First-principles data

tetragonal chromium disulfide (CrS$_{2}$) [#122] by PET-OMat-S (machine-learned potential) (remark: doubtful: it relaxed to a cell whose proportions differ from the given one's by over 8%) => volume 24 Å³ per atom
Na3As-type sodium antimonide (0001), 4.8 Å thick layer by PBE+D3(BJ) (remark: doubtful: it includes the strain energy of another functional's geometry) => surface energy 0.4 J/m²
RuCoPt3Al5 [No. 38] by PBE => density 10.58 g/cm³, mean distance to the nearest neighbour 2.582 Å, lattice constant a 3.252 Å, lattice constant b 4.122 Å, lattice constant c 20.62 Å, mean distance from Pt to its 14 nearest neighbours 2.805 Å
tetragonal tin monoxide by PBE+D3(BJ) => lattice constant a 3.837 Å, lattice constant c 4.759 Å, density 6.385 g/cm³, mean distance to the nearest neighbour 2.241 Å, mean distance from Sn to its 4 nearest neighbours 2.241 Å [measured: a = 3.79, c = 4.83 Å (romarchite), density = 6.446 g/cm³ (tetragonal)]
SrZn2Sb2 [P-3m1], (11-20) surface, 9.0 Å film by PBEsol => electron affinity 3.1 eV
L21 Ni$_{2}$MnIn (110), 6.4 Å thick layer by PBE => surface energy 1.3 J/m²
tetragonal AlCu (101) [#123], 10.7 Å thick layer by LDA (remark: doubtful: it includes the strain energy of another functional's geometry) => surface energy 0.9 J/m²
GaAlNAs [P3m1], (11-20) surface, 5.3 Å film by LDA (remark: doubtful: it includes the strain energy of another functional's geometry) => surface energy 0.6 J/m²
triclinic HfPbSi$_{4}$N$_{8}$ [#1] by PBE => density 6.297 g/cm³, mean distance to the nearest neighbour 1.783 Å, lattice constant a 5.825 Å, lattice constant b 5.857 Å, lattice constant c 5.911 Å, mean distance from Pb to its 4 nearest neighbours 2.143 Å
WP, (100) film, about 11 Å thick, with N for the outermost P by revPBE => work function 4.5 eV
rutile vanadium dioxide (100), 9.2 Å thick layer by PET-OMat-S (machine-learned potential) => surface energy 1.0 J/m²
orthorhombic ZrTiC$_{2}$ (010) [#59], 9.6 Å thick layer by LDA (remark: doubtful: it includes the strain energy of another functional's geometry) => surface energy 2.7 J/m²